First-principles data

compound & symmetry & case & functional & remark & heat of formation [eV/atom] \\
\hline
Bi1 Sb1 Se3 & - & isolated sheet & rev-vdW-DF2 & - & -0.27 \\
Fe1 Ni2 Pt1 & P2/m & - & PBEsol & doubtful: it includes the strain energy of another functional's geometry & -0.06 \\
Mg1 S2 Zn1 & P3m1 & - & MACE-MPA-0 (machine-learned potential) & - & -1.11 \\
Hf1 S2 Se1 Te1 Zr1 & P3m1 & 2 + 2 superlattice & PBEsol & doubtful: it includes the strain energy of another functional's geometry & -1.35 \\
PdPtGeSi & Pmn21 & 2 + 2 superlattice & revPBE & doubtful: it includes the strain energy of another functional's geometry & -0.50 \\
Ni2SnBi & P-3m1 & 2 + 2 superlattice & r2SCAN & - & -0.09 \\
Al1 C2 Cd1 Ni6 & P4/mmm & 1 + 1 superlattice & LAK & doubtful: it includes the strain energy of another functional's geometry & -0.02 \\
As1 Nb2 P1 & Pmm2 & 1 + 1 superlattice & MACE-MPA-0 (machine-learned potential) & - & -0.80 \\
Ge2 Pb1 Pd4 Sn1 & Pm & 1 + 1 superlattice & LAK & doubtful: it includes the strain energy of another functional's geometry & -0.25 \\
C2 N2 Nb3 Ta1 & Pmm2 & 2 + 2 superlattice & PBE & - & -0.83 \\
B2 Nb1 O8 Ta1 & Pmma & 2 + 2 superlattice & PBEsol & - & -2.75 \\
Al2 Mn1 Ni1 & P4/mmm & - & r2SCAN & doubtful: it includes the strain energy of another functional's geometry & -0.50 \\